Computed values

Calculations on Ba2CmO4 (Pbam, No. 55) with r2SCAN yield an electrons per atom (filled shells, O 2p) of 5.0 and a band centre from the valence band top (filled shells, O 2p) of -2.24 eV.

Calculations on Sr2Pb (Pnma, No. 62) with r2SCAN yield a shear modulus of 15.1 GPa, a Young's modulus of 37.7 GPa, a Poisson ratio of 0.25, a density of 5.41 g/cm³, a hydrostatic bulk modulus of 24.5 GPa and a universal anisotropy index of 0.37.